DFT results

Calculations on potassium beryllium phosphide (KBeP) [P6<sub>3</sub>/mmc] with GGA-PBEsol yield a m<sub>h</sub>* (harmonic average over directions) of 0.408 m_e, a modulus of rigidity (Hill average) of 36.73 GPa, a Young's modulus E in the Hill approximation of 87.87 GPa, a single-crystal elastic constant C11 of 138.6 GPa and a single-crystal elastic constant C12 of 31.12 GPa.
With DFT-LDA, we obtain for CaAu<sub>2</sub>GeS<sub>4</sub> [I222] (remark: doubtful: it relaxed to a cell whose proportions differ from the given one's by over 8%) a m<sub>h</sub>* (harmonic average over directions) of 0.380 m_e.
With HSE06 hybrid DFT, we obtain for LaGaOSeS [P2<sub>1</sub>/m] (remark: doubtful) a m<sub>h</sub>* (harmonic average over directions) of 0.584 m_e.
With r2SCAN meta-GGA, we obtain for CdSnS3 [Pnma] (remark: doubtful: the gap is so narrow that the bands may be inverted) a m<sub>h</sub>* (harmonic average over directions) of 0.272 m_e.
With optB88-vdW, we obtain for strontium zinc fluoride (SrZn<sub>2</sub>F<sub>6</sub>) [P-31m] (remark: doubtful) a m<sub>h</sub>* (harmonic average over directions) of 4.931 m_e.
With HISS, we obtain for SnSiGe<sub>3</sub>O<sub>9</sub> [C2] (remark: doubtful) a m<sub>h</sub>* (harmonic average over directions) of 2.683 m_e.
Calculations on stannite Cu2ZnSiS4 [I-42m] with DFT-LDA yield a m<sub>h</sub>* (harmonic average over directions) of 0.490 m_e.
Calculations on lead silver sulfide (PbAg<sub>2</sub>S<sub>2</sub>) [P-3m1] with r2SCAN meta-GGA yield a m<sub>h</sub>* (harmonic average over directions) of 0.900 m_e, a modulus of rigidity (Hill average) of 21.54 GPa, a Young's modulus E in the Hill approximation of 58.19 GPa, a single-crystal elastic constant C11 of 92.97 GPa and a single-crystal elastic constant C12 of 51.66 GPa.
With GGA-PBEsol, we obtain for InAl<sub>3</sub>SbAs<sub>3</sub> [Pm] a m<sub>h</sub>* (harmonic average over directions) of 0.198 m_e.
Calculations on NbCoSi [F-43m] with DFT-LDA yield a m<sub>h</sub>* (harmonic average over directions) of 0.539 m_e.
Calculations on ScSbS<sub>2</sub>F<sub>2</sub> [Pmn2<sub>1</sub>] with r2SCAN+D3(BJ) (remark: doubtful) yield a m<sub>h</sub>* (harmonic average over directions) of 1.003 m_e.
Calculations on Ga<sub>2</sub>Si<sub>2</sub>O<sub>7</sub> [Fd-3m] with r2SCAN meta-GGA (remark: doubtful) yield a m<sub>h</sub>* (harmonic average over directions) of 1.499 m_e.